Relaxed structures from a DFT study of pyridine adsorbed on bare Si(111), with adatoms and rest atoms (2×2)

They can include metastable forms and reference structures, such as a clean host or a free molecule. Learned potentials proposed many of the starting structures, and made any amorphous part.

A slab (C5H17NSi75), relaxed in r2SCAN+rVV10 with the first 36 atoms held:
98
Lattice="13.3149 0 0 -6.6574 11.531 0 0 0 31" pbc="T T F"
H 2.221 0.004 5
H 8.894 0.004 5.002
H 5.543 1.939 5.002
H 12.199 1.91 5.002
H 2.236 3.848 5.002
H 8.879 3.847 5
H -1.115 5.782 5.002
H 5.541 5.754 5.002
H -4.421 7.691 5.002
H 2.221 7.691 5
H -1.116 9.598 5.002
H 5.543 9.626 5.002
Si 2.219 0 6.497
Si 8.877 0 6.497
Si -1.11 1.922 6.497
Si 5.548 1.922 6.497
Si 2.219 3.844 6.497
Si 8.877 3.844 6.497
Si -1.11 5.766 6.497
Si 5.548 5.766 6.497
Si -4.438 7.687 6.497
Si 2.219 7.687 6.497
Si -1.11 9.609 6.497
Si 5.548 9.609 6.497
Si 0 0 7.282
Si 6.657 0 7.282
Si 3.329 1.922 7.282
Si 9.986 1.922 7.282
Si 0 3.844 7.282
Si 6.657 3.844 7.282
Si -3.329 5.766 7.282
Si 3.329 5.766 7.282
Si 0 7.687 7.282
Si 6.657 7.687 7.282
Si -3.329 9.609 7.282
Si 3.329 9.609 7.282
Si 3.314 1.897 9.609
Si 9.943 1.982 9.63
Si 6.723 3.85 9.616
Si 9.934 5.705 9.635
Si 3.301 5.825 9.616
Si 0.073 7.68 9.63
Si 3.302 9.534 9.635
Si -3.363 9.663 9.626
Si -6.593 11.529 9.626
Si 6.673 0.003 9.662
Si -0.005 3.859 9.662
Si 6.654 7.682 9.688
Si 4.453 3.869 10.092
Si -2.217 7.681 10.068
Si 4.432 11.529 10.068
Si 4.453 0.007 10.458
Si 1.108 1.939 10.458
Si 7.754 1.918 10.525
Si -2.209 3.844 10.515
Si 1.113 5.752 10.526
Si 1.104 9.617 10.515
Si 7.764 9.604 10.531
Si 7.747 5.772 10.555
Si 4.454 7.673 10.555
Si 4.441 3.85 12.321
Si -2.239 7.646 12.341
Si 4.412 11.493 12.341
Si 4.448 0.016 12.834
Si 1.118 1.938 12.834
Si 7.804 2.042 12.929
Si 10.928 3.841 12.922
Si 1.194 5.858 12.929
Si 1.19 9.463 12.922
Si 7.767 5.611 12.975
Si 4.305 7.61 12.975
Si -5.531 9.639 12.965
Si 12.111 1.816 13.429
Si -1.151 5.832 13.444
Si -1.154 9.475 13.429
Si 2.297 11.529 13.444
Si 5.467 2.073 13.489
Si 2.39 3.849 13.49
Si -4.332 7.626 13.494
Si 5.441 9.671 13.494
Si 5.427 5.556 13.612
Si 2.256 0.064 13.669
Si 8.863 3.824 14.041
Si 2.208 7.666 14.041
Si 11.062 0.004 14.742
Si -2.199 7.661 14.742
Si 4.307 3.617 14.983
N 2.476 0.445 15.421
H 0.643 1.398 15.865
H -2.44 10.865 15.864
C 3.763 0.312 15.974
C 1.718 1.493 15.974
C 4.377 1.314 16.627
C 2.279 2.526 16.628
C 3.756 2.662 16.701
H 5.346 1.139 17.077
H 1.642 3.278 17.077
H 4.096 3.251 17.552

A slab (C5H17NSi75), relaxed in r2SCAN+rVV10 with the first 36 atoms held:
98
Lattice="13.3149 0 0 -6.6574 11.531 0 0 0 31" pbc="T T F"
H 2.221 0.004 5
H 8.894 0.004 5.002
H 5.543 1.939 5.002
H 12.199 1.91 5.002
H 2.236 3.848 5.002
H 8.879 3.847 5
H -1.115 5.782 5.002
H 5.541 5.754 5.002
H -4.421 7.691 5.002
H 2.221 7.691 5
H -1.116 9.598 5.002
H 5.543 9.626 5.002
Si 2.219 0 6.497
Si 8.877 0 6.497
Si -1.11 1.922 6.497
Si 5.548 1.922 6.497
Si 2.219 3.844 6.497
Si 8.877 3.844 6.497
Si -1.11 5.766 6.497
Si 5.548 5.766 6.497
Si -4.438 7.687 6.497
Si 2.219 7.687 6.497
Si -1.11 9.609 6.497
Si 5.548 9.609 6.497
Si 0 0 7.282
Si 6.657 0 7.282
Si 3.329 1.922 7.282
Si 9.986 1.922 7.282
Si 0 3.844 7.282
Si 6.657 3.844 7.282
Si -3.329 5.766 7.282
Si 3.329 5.766 7.282
Si 0 7.687 7.282
Si 6.657 7.687 7.282
Si -3.329 9.609 7.282
Si 3.329 9.609 7.282
Si 0.066 0.001 9.624
Si 3.312 1.892 9.615
Si 9.948 1.982 9.627
Si 6.726 3.849 9.615
Si 9.938 5.706 9.635
Si 3.299 5.828 9.615
Si 0.071 7.684 9.628
Si 3.301 9.538 9.635
Si -3.361 9.667 9.624
Si 6.664 0.003 9.667
Si -0.001 3.851 9.667
Si 6.651 7.677 9.678
Si 4.453 3.869 10.081
Si -2.219 7.684 10.068
Si 4.435 11.53 10.068
Si 4.447 0.007 10.484
Si 1.111 1.933 10.484
Si 7.758 1.916 10.519
Si -2.206 3.844 10.516
Si 1.109 5.755 10.519
Si 7.749 5.773 10.549
Si 4.454 7.675 10.549
Si 1.103 9.621 10.516
Si 7.759 9.596 10.504
Si 4.448 3.86 12.311
Si -2.228 7.668 12.342
Si 4.427 11.514 12.342
Si 4.429 0.018 12.872
Si 1.13 1.923 12.873
Si 7.829 2.051 12.919
Si 10.938 3.848 12.923
Si 1.19 5.883 12.919
Si 1.192 9.475 12.923
Si -5.523 9.652 12.914
Si 7.779 5.625 12.969
Si 4.311 7.628 12.969
Si 8.968 0.003 13.443
Si -1.152 5.846 13.443
Si 12.124 1.828 13.451
Si 5.491 2.071 13.451
Si 2.377 3.869 13.451
Si -4.329 7.646 13.477
Si -1.15 9.491 13.45
Si 5.457 9.682 13.477
Si 5.436 5.572 13.601
Si 2.241 0.038 13.725
Si 8.872 3.836 14.039
Si 2.215 7.68 14.039
Si 11.072 0.006 14.741
Si -2.202 7.67 14.741
Si 4.283 3.574 14.917
C 2.302 0.142 15.721
H -4.879 10.768 16.044
C 3.717 0.155 16.203
C 1.606 1.375 16.203
N 3.701 2.565 16.29
C 4.349 1.315 16.429
H 0.537 1.356 16.375
C 2.295 2.501 16.43
H -2.423 10.751 16.374
H 5.385 1.359 16.742
H 1.816 3.421 16.743

A slab (C5H17NSi75), relaxed in r2SCAN+rVV10 with the first 36 atoms held:
98
Lattice="13.3149 0 0 -6.6574 11.531 0 0 0 31" pbc="T T F"
H 2.221 0.004 5
H 8.894 0.004 5.002
H 5.543 1.939 5.002
H 12.199 1.91 5.002
H 2.236 3.848 5.002
H 8.879 3.847 5
H -1.115 5.782 5.002
H 5.541 5.754 5.002
H -4.421 7.691 5.002
H 2.221 7.691 5
H -1.116 9.598 5.002
H 5.543 9.626 5.002
Si 2.219 0 6.497
Si 8.877 0 6.497
Si -1.11 1.922 6.497
Si 5.548 1.922 6.497
Si 2.219 3.844 6.497
Si 8.877 3.844 6.497
Si -1.11 5.766 6.497
Si 5.548 5.766 6.497
Si -4.438 7.687 6.497
Si 2.219 7.687 6.497
Si -1.11 9.609 6.497
Si 5.548 9.609 6.497
Si 0 0 7.282
Si 6.657 0 7.282
Si 3.329 1.922 7.282
Si 9.986 1.922 7.282
Si 0 3.844 7.282
Si 6.657 3.844 7.282
Si -3.329 5.766 7.282
Si 3.329 5.766 7.282
Si 0 7.687 7.282
Si 6.657 7.687 7.282
Si -3.329 9.609 7.282
Si 3.329 9.609 7.282
Si 3.296 1.859 9.629
Si 9.955 1.989 9.631
Si 6.729 3.851 9.631
Si 9.952 5.707 9.612
Si 3.289 5.828 9.631
Si 0.066 7.689 9.613
Si 3.29 9.55 9.629
Si -3.36 9.666 9.613
Si -6.585 11.529 9.63
Si 6.658 0.002 9.67
Si 0 3.845 9.672
Si 6.657 7.689 9.672
Si -2.22 7.684 10.038
Si 11.095 0.001 10.068
Si 4.438 3.845 10.069
Si 1.104 1.934 10.521
Si 7.761 1.913 10.518
Si -2.203 3.853 10.525
Si 1.096 5.758 10.522
Si 7.765 5.784 10.524
Si 4.451 7.689 10.521
Si 1.097 9.62 10.519
Si 7.766 9.595 10.518
Si -2.205 11.527 10.518
Si 11.1 0.009 12.341
Si 4.441 3.853 12.341
Si -2.218 7.691 12.262
Si 1.182 1.805 12.932
Si 7.839 2.049 12.926
Si 10.96 3.869 12.934
Si 7.854 5.662 12.931
Si 1.163 5.895 12.928
Si 4.297 7.693 12.93
Si 1.164 9.489 12.924
Si -5.466 9.722 12.923
Si -2.353 11.521 12.922
Si 5.492 2.013 13.449
Si 2.322 11.529 13.449
Si 12.149 1.843 13.454
Si 2.324 3.855 13.454
Si 5.505 5.68 13.453
Si -1.189 5.916 13.481
Si -4.273 7.696 13.472
Si -1.19 9.476 13.454
Si 5.502 9.707 13.452
Si 8.878 3.851 14.034
Si 2.211 7.692 14.031
Si -4.433 11.526 14.027
Si 11.094 0.005 14.734
Si 4.442 3.847 14.735
Si -2.219 7.709 14.758
H -3.89 9.08 16.6
N -2.203 7.89 16.67
H -0.491 6.752 16.845
C -3.14 8.656 17.26
C -1.215 7.34 17.398
C -3.115 8.891 18.619
C -1.139 7.54 18.761
H -3.88 9.514 19.061
H -0.331 7.087 19.319
C -2.102 8.325 19.384
H -2.062 8.496 20.452

A slab (C5H17NSi75), relaxed in r2SCAN+rVV10 with the first 36 atoms held:
98
Lattice="13.3149 0 0 -6.6574 11.531 0 0 0 31" pbc="T T F"
H 2.221 0.004 5
H 8.894 0.004 5.002
H 5.543 1.939 5.002
H 12.199 1.91 5.002
H 2.236 3.848 5.002
H 8.879 3.847 5
H -1.115 5.782 5.002
H 5.541 5.754 5.002
H -4.421 7.691 5.002
H 2.221 7.691 5
H -1.116 9.598 5.002
H 5.543 9.626 5.002
Si 2.219 0 6.497
Si 8.877 0 6.497
Si -1.11 1.922 6.497
Si 5.548 1.922 6.497
Si 2.219 3.844 6.497
Si 8.877 3.844 6.497
Si -1.11 5.766 6.497
Si 5.548 5.766 6.497
Si -4.438 7.687 6.497
Si 2.219 7.687 6.497
Si -1.11 9.609 6.497
Si 5.548 9.609 6.497
Si 0 0 7.282
Si 6.657 0 7.282
Si 3.329 1.922 7.282
Si 9.986 1.922 7.282
Si 0 3.844 7.282
Si 6.657 3.844 7.282
Si -3.329 5.766 7.282
Si 3.329 5.766 7.282
Si 0 7.687 7.282
Si 6.657 7.687 7.282
Si -3.329 9.609 7.282
Si 3.329 9.609 7.282
Si 0.069 0.017 9.637
Si 6.681 0.007 9.642
Si 3.309 1.907 9.619
Si 9.955 1.983 9.622
Si 6.7 3.857 9.631
Si 9.923 5.702 9.639
Si 3.328 5.784 9.637
Si 0.065 7.703 9.604
Si 3.306 9.536 9.628
Si -3.376 9.647 9.61
Si -0.01 3.86 9.663
Si 6.656 7.687 9.689
Si -2.22 7.677 10.052
Si 4.434 11.529 10.071
Si 4.46 3.824 10.26
Si 1.103 5.78 10.449
Si -2.206 11.521 10.382
Si 7.765 1.925 10.486
Si 1.113 1.958 10.508
Si -2.213 3.845 10.523
Si 4.452 7.675 10.535
Si 1.107 9.627 10.495
Si 7.76 9.615 10.535
Si 7.735 5.778 10.577
Si -2.286 7.603 12.32
Si 4.461 11.489 12.345
Si 4.422 3.834 12.547
Si -2.182 11.46 12.723
Si 1.115 5.947 12.803
Si 1.134 1.994 12.919
Si 7.866 2.012 12.874
Si 10.921 3.819 12.934
Si 4.31 7.619 12.937
Si 1.188 9.474 12.894
Si 7.721 5.636 13.011
Si -5.514 9.664 12.973
Si 5.555 1.91 13.419
Si -1.183 5.823 13.42
Si -1.158 9.426 13.386
Si 2.327 11.514 13.419
Si 12.118 1.804 13.476
Si 2.281 4.046 13.505
Si -4.344 7.635 13.494
Si 5.456 9.664 13.487
Si 2.338 0.081 13.652
Si 5.38 5.614 13.715
Si 8.839 3.821 14.03
Si 2.196 7.672 13.98
Si -2.19 7.655 14.721
Si 4.395 11.513 14.749
C 5.207 1.966 15.354
Si 3.632 4.557 15.523
C 2.821 0.385 15.595
N 3.894 2.596 15.551
C 2.846 1.853 15.705
H 5.961 2.623 15.798
C 5.249 0.589 15.913
H 1.908 2.378 15.872
C -2.511 11.367 16.001
H 6.215 0.205 16.222
H -4.666 11.505 16.177
H -2.468 10.361 16.398
